r2SCAN+rVV10 gives H$_3$PO$_2$ (Cmc2$_1$) a mean atomic volume of 12 A^3/atom.
r2SCAN meta-GGA gives CdMg$_2$ (I4$_1$/amd) a total magnetic moment per atom of 0.0 μB/atom.
r2SCAN+rVV10 predicts that Pd$_2$CsBr$_6$Cl$_3$ (P$\bar{6}$m2) has a total magnetic moment per atom of 0.0 μB/atom.
r2SCAN+rVV10 predicts that In$_2$Ba$_3$P$_4$ (C2/c) has a mean atomic volume of 30 A^3/atom.
DFT (PBEsol) predicts that Y2Pd6B (Fm-3m) (wavelength: 633, thickness: 10) has a lowest plasma energy ħω_p over all polarisations of 1.97 eV, a reflectance at 633 nm of 52 %, a −Re(ε)/Im(ε) at a wavelength of 633 nm of 0.00, a lightness in CIE L*a*b* colour space of 76, a CIELAB red–green component of 4 and a b* of -6.
r2SCAN+rVV10 with independent particles and HSE06's gap, at long wavelengths gives Ca$_2$BCF$_3$ (Cmce) a long-wavelength birefringence in the independent-particle approximation of 0.662 and a static refractive index in the independent-particle approximation of 2.19.
HSE06 hybrid DFT gives Nb$_4$K$_3$RbN$_8$ (P$\bar{4}$) a total magnetic moment per atom of 0.0 μB/atom.
r2SCAN+rVV10 predicts that LiKTe (P6$_3$/mmc) has a formation energy of -1.2 eV/atom.